Calculated properties

gas-phase ligand exchange NbH3Cp2 + AlCl3 → NbH2Cp2Cl + AlHCl2; ωB97X-D3(BJ); molar reaction entropy ΔrS at T = 298 K and p = 1 bar 10.9 J/(mol K); change in zero-point energy on reaction -1.1 kJ mol⁻¹
La,Nb-codoped polar orthorhombic HfO₂ (Pca2₁) with 6.25% La and 6.25% Nb on the cation sites, uniform cation-plane-crossing switching path through Pbcm (oxygen crosses), (001) film, ε_biax = +2%, one quasirandom Hf₂₈La₂Nb₂O₆₄ cell; LDA (remark: the same calculation in r2SCAN+rVV10 missed its lab check; real films switch at far lower fields); ideal coercive field from the steepest point of the switching energy profile, forward 16.3 MV/cm; intrinsic coercive field from the maximum slope of the switching path, backward 16.3 MV/cm
Mg at the coincidence-site-lattice interface Rh(111)/bcc Ta(110), solute coverage 1 atom per 0.75 nm², 6:5 coincidence cell, 19.5° rotation, Ta strained -0.4% and -2.4%; RPBE (remark: the same calculation in r2SCAN missed its lab check; an idealized interface, with no sites tried inside the Ta; the conductor would break within itself first); Rice-Wang change in cleavage work per impurity atom (negative when embrittling), impurity left on the Rh side of the cleaved interface -0.40 eV
zinc-blende SiC, Au_Si, overall spin moment 3 μB when the defect charge is 0, 2 μB when it is -1; HSE06 (remark: the spin is unsure); transition level ε(0/-) measured from the VBM 1.65 eV; transition level ε(0/-) measured down from the CBM 0.58 eV
clean AlN(101̄0) surface, etch step *AlCl + HCl(g) → *AlCl-Cl + H (on 1 N), where Cl is shared with Al (HCl splitting its H-Cl bond; once the site has reacted with 1 HCl), in-plane cell area of 0.93 nm²; HSE06-D3(BJ)//r²SCAN+rVV10; calculated Eg of the thin slab before reaction, surface states included 3.78 eV; slab HOMO energy vs. vacuum before the reaction step -6.76 eV; lowest unoccupied orbital energy of the initial slab on the absolute vacuum scale -2.98 eV
clean TiN(100), B atom (bonded to 3 H, and to N and 2 Ti of the surface) of intact adsorbed BH3, at a coverage of 0.86/nm²; PBEsol ΔSCF on r²SCAN+rVV10 geometries (remark: not checked against measurements); shift in B 1s core ionisation energy (binding energy plus adsorbate-free surface work function) relative to boron attached to 3 H in BH₃ gas -5.17 eV
amorphous SiBCN containing 8 atomic percent hydrogen (modeled as Si₂₈B₂₄N₅₄C₈H₁₀), one NO molecule, lowest-energy solute site in one amorphous cell, centred 2.7 Å from the nearest atom of the solute-free host, minimum solute–host separation r(O–H) = 2.48 Å; rev-vdW-DF2 on r²SCAN+rVV10 geometries (remark: not checked against measurements; the glass is a bond-switching model; the search can miss sites where the gas takes an electron or reacts; for the intact gas, which may also react with the glass); E(host + dissolved gas) − E(host) − E(free gas) -0.44 eV
Si DB backed by three Si atoms near the Si(001)/HfO₂ interface, 0.6 Å into the Si from interface 1, the upper (001) face of Si against HfO2, total charge 0, reaction: Si-H + HF → Si-F + H2; HSE06 (remark: one path at one site in one model; an end point may not be fully relaxed; more than one step, with one saddle converged; not checked against measurements); activation energy of the forward reaction 1.34 eV
amorphous phase of In-Ga-Zn-O with 1:3:6 cation stoichiometry, Zn atom (bonded to 4 O; 2.75 Å from the defect) at an O vacancy (charge 0; the missing O was bonded to 1 In, 1 Ga and 2 Zn; nearest metals Zn at 1.6 Å, Zn at 1.7 Å, In at 2.2 Å, Ga at 2.4 Å and Zn at 2.8 Å); HSE06 on r²SCAN geometries (remark: such values missed their lab check; a learned potential made the glass); ⁶⁷Zn quadrupolar coupling constant C_Q 29.1 MHz
(0001)-oriented wurtzite-type Al₀.₈₆B₀.₁₄N between N-terminated MoN(0001) electrodes at zero bias, t = 8 cation layers, ordered zigzag chains of minority cations, MoN (NiAs type) strained to film, monodomain, abrupt interfaces; spin-polarized r²SCAN+rVV10 on geometries relaxed without spin (remark: the same calculation in HSE06 missed its lab check; the electrode is strained by up to 6.4%; an electrode reconstructed; sensitive to spin); φBn at the interface where P points from the electrode into the film 4.29 eV; electron injection barrier at the electrode to which the polarization points 2.88 eV; p-type SBH (polarization away from the interface) 0.68 eV; depth of the valence-band maximum below the electrode Fermi level (P toward the interface) 2.09 eV
monoclinic (P21/c) ZrO2 with Sc on 12.5% of the cation sites and Mo on 6.25% of the cation sites, stress-free, one quasi-random Zr26Sc4Mo2O64 cell; r²SCAN+rVV10 (remark: not checked against measurements); relative energy with respect to the ferroelectric Pca2_1 phase -37.0 meV per formula unit
a single Pt adatom on Mo(110) under 1.5% of biaxial tension; transition-state theory on RPBE with r²SCAN+rVV10's prefactor (remark: not checked against measurements); hopping rate per path in the easiest direction at 25 °C 5100 s⁻¹; hopping rate per path in the easiest direction at 100 °C 230000 s⁻¹; hopping rate per path in the easiest direction at 250 °C 1.8e+07 s⁻¹; hopping rate per path in the easiest direction at 400 °C 2.1e+08 s⁻¹